Computed values

When orthorhombic GeSi (Ama2, no. 40) (-1.6% uniaxial deformation along [100]) is calculated with DFT (r2SCAN), the calculated VBM–CBM gap is 0.5 eV. Experiment gives Si0.5Ge0.5 (alloy, amorphous) an optical gap of 1.45 eV (film, hydrogenated a-Si,Ge:H, about 50 at.% Ge, glow discharge, Tauc plot).

When alpha-cristobalite-like CO2 (-1.2% equibiaxial strain in (001)) is calculated with DFT (PBEsol), the calculated VBM–CBM gap is 6.5 eV.